First-principles data

crystal; space group; system; functional; ΔH relative to Pnma [meV atom⁻¹]
Mg2SiO4; No. 55; at p = 7.5 GPa; rigid-ion Morse (force field); 66.06